First-principles data

## rhombohedral rubidium scandium telluride (RbScTe2) [R3m, no. 160]
HSE06 results
calculated maximum bandgap in the neighbourhood of the Fermi energy: 1.726 eV
calculated electronic gap between occupied and empty levels: 1.726 eV

## rhombohedral Sc8C3O [R-3m, no. 166]
PBEsol results
DOS near EF (about ±0.4 eV): 0.710 states/eV per atom

## monoclinic rubidium silver indium chloride (RbAgInCl6) [C2, no. 5], (100) face, film thickness 13.8 Å
PET-OMat-S (machine-learned potential) results
surface energy: 0.1 J/m2

## orthorhombic La4Cu3S4O4 [Fmm2, no. 42]
r2SCAN+D3(BJ) results
DOS near EF (about ±0.4 eV): 0.414 states/eV per atom